Simulation summary

r2SCAN+D3(BJ) run on C5N4 [R3c, rhombohedral], +2% biaxial strain in the (11-20) plane finished: onset of strong absorption (10 per μm) = 6.469 eV, reflectance at 589 nm = 7.307 %, refractive index at 589 nm = 1.741, extinction coefficient at 589 nm = 0.000, refractive index at 193 nm = 2.608, extinction coefficient at 193 nm = 0.122
MS2 run on LaAlSe2 [Cm, monoclinic] finished: onset of strong absorption (10 per μm) = 1.461 eV, reflectance at 589 nm = 43.22 %, refractive index at 589 nm = 4.021, extinction coefficient at 589 nm = 1.765, refractive index at 193 nm = 1.842, extinction coefficient at 193 nm = 2.285
HSE06 run on Sr4TaVN2O6 [Amm2, orthorhombic] finished: onset of strong absorption (10 per μm) = 3.676 eV, reflectance at 589 nm = 16.34 %, refractive index at 589 nm = 2.357, extinction coefficient at 589 nm = 0.000, refractive index at 193 nm = 2.229, extinction coefficient at 193 nm = 0.655
HSE06 run on YLuH2O2S2 [Pm, monoclinic], +1.2% biaxial strain in the (001) plane finished: onset of strong absorption (10 per μm) = 4.731 eV, reflectance at 589 nm = 13.73 %, refractive index at 589 nm = 2.178, extinction coefficient at 589 nm = 0.000, refractive index at 193 nm = 2.726, extinction coefficient at 193 nm = 1.442